r2SCAN predicts that monoclinic Nb$_6$CN$_5$ (space group P2/m, No. 10) has a density of states within about 0.4 eV of the Fermi level of 0.418 states/eV per atom.
PBEsol gives TaNbCo4 (space group P-6m2) (+2% biaxial strain in the (0001) plane) a density of states within about 0.4 eV of the Fermi level of 1.428 states/eV per atom, a spin polarisation near the Fermi level of -8.18 %, a largest spin moment on one atom of 0.828 μB and a mean in-plane stress, positive in tension of 7.891 GPa.